Computed values

Compound; Symmetry; Case; Functional; Remark; Result; lab value
NbZrC2; #160; -; HSE12s+SOC; -; calculated electronic band gap 0.00 eV; -
GaPd3Ca2; #166; -; HSE06 hybrid DFT; -; calculated electronic band gap 0.00 eV; -
BaSr3O4; Pm-3m; at 8 GPa; r2SCAN meta-GGA; -; "cell parameter a 5.144 Å; ρ 5.663 g/cm3; ⟨dNN⟩ 2.572 Å; minimum first-shell coordination distance d_min of Sr 2.572 Å; longest Sr bond length in the first coordination shell 2.572 Å; volumetric strain -7.394 %"; -
Au2BaGeSe4; #23; -; GGA-PBEsol; -; B0 33 GPa; -
Zn2Mg4S4TeSe; #8; -; HSE12; -; calculated electronic band gap 3.86 eV; -
Os2Se5; #12; -; GGA-PBEsol; -; "shear modulus (VRH average) 25.19 GPa; Young's modulus (Voigt–Reuss–Hill average) 63.60 GPa; Hill-averaged Poisson ratio 0.262; longitudinal sound speed in the polycrystalline material 3.115 km/s; aggregate shear-wave velocity VS 1.768 km/s; elastic-constant Debye temperature TD 206.3 K"; -
In2GaSbTe6; #6; -; rev-vdW-DF2; -; electronic DOS in a window of about ±0.2 eV centered on the Fermi energy 0.295 states/eV per atom; -
TiMo6Ga; Amm2; -; GGA-PBEsol; -; room-temperature resistivity 51.4 micro-ohm cm; -
CdTlCl; P4/nmm; -; r2SCAN+SOC; -; electronic DOS in a window of about ±0.4 eV centered on the Fermi energy 0.120 states/eV per atom; -
SnCuLa3Se7; #173; biaxial ε∥ = -1.2%, (0001) plane; HSE06 hybrid DFT; -; calculated smallest direct gap 2.166 eV; -
Zn3Fe2; #164; -; r2SCAN meta-GGA; without LO-TO splitting; highest phonon wavenumber at q = 0 (without LO–TO splitting) 279 cm⁻¹; -
PdYGe2; #166; -; MACE-MPA-0 (machine-learned potential); -; mean atomic volume 19.4 Å³/atom; -
InGa3Te2S2; P3m1; -; r2SCAN+D3(BJ); -; mean atomic volume 26.9 Å³/atom; -
SnSiO4; Pmmm; -; HISS; -; calculated electronic band gap 5.38 eV; -
YNi3Al4; Im-3m; -; r2SCAN meta-GGA; -; electronic DOS in a window of about ±0.4 eV centered on the Fermi energy 0.882 states/eV per atom; -
RhPtMo2; #65; -; HSE06 hybrid DFT; -; mean atomic volume 14.6 Å³/atom; -
Zn2CaSSe2; #119; -; PBEsol+D3; -; mean atomic volume 24.5 Å³/atom; -
Zn2Sr3O5; #71; -; r2SCAN meta-GGA; -; mean atomic volume 14.5 Å³/atom; -
GaPt5P; #123; -3% axial strain in the [110] direction; r2SCAN meta-GGA; -; minimum optical phonon frequency ω_min at the Γ point (imaginary modes negative) 58.09 cm⁻¹; -
ThSrCl6; #148; [11-20]–[0001] shear strain: +0.75%; GGA-PBEsol; -; calculated smallest direct gap 4.826 eV; -
ZnPSe3; #148; -; r2SCAN+rVV10; -; electron band mass 0.19 m_0; -
InZn6Y2; #164; -; DFT-LDA; -; electronic DOS in a window of about ±0.2 eV centered on the Fermi energy 0.592 states/eV per atom; -
Ru4AlTa; #216; -; HSE06 hybrid DFT; -; E_f -0.03 eV atom⁻¹; -
rutile SnO2; #136; -; r2SCAN+D3(BJ)-ATM; -; "mean high-frequency relative permittivity 4.095; directionally averaged long-wavelength refractive index 2.024"; electronic permittivity = 3.9 (rutile), refractive index = 2.006 (rutile)
B3N2As; #156; P = 6 GPa; HSE06 hybrid DFT; -; electronic DOS in a window of about ±0.2 eV centered on the Fermi energy 0.059 states/eV per atom; -
ZnSiN2; R-3m; -; r2SCAN meta-GGA; -; hole effective mass (harmonic mean over directions) 0.668 m_0; -
AlScSi; #189; -; HSE06 hybrid DFT; -; calculated electronic band gap 0.00 eV; -
BiSb3O8; #5; -; MACE-MPA-0 (machine-learned potential); -; "shear modulus (VRH average) 52.90 GPa; Young's modulus (Voigt–Reuss–Hill average) 128.3 GPa; maximum phonon frequency at Γ (simulation cell) 742.0 cm⁻¹; ΔH_mix relative to BiO2 (C2/c) and SbO2 (C2/c) -110.3 meV atom⁻¹; Hill-averaged Poisson ratio 0.213; longitudinal sound speed in the polycrystalline material 4.531 km/s"; -
VRu3; P63/mmc; -; r2SCAN+SOC; -; electronic DOS in a window of about ±0.2 eV centered on the Fermi energy 1.323 states/eV per atom; -
hcp Fe; #194; biaxial ε∥ = +1.5%, (11-20) plane; PET-OMat-S (machine-learned potential); -; "energy relative to the unstrained structure 5.293 meV atom⁻¹; average in-plane stress (tensile positive) 4.773 GPa"; -
Ru2Ni2Sr2Si3Ge; #5; biaxial ε∥ = -1.5%, (001) plane; r2SCAN meta-GGA; -; "longest Ru bond length in the first coordination shell 2.411 Å; (001) out-of-plane strain 0.660 %"; -
Ni2LaCaSi4; #38; -; GGA-PBEsol; -; elastic-constant Debye temperature TD 464.2 K; -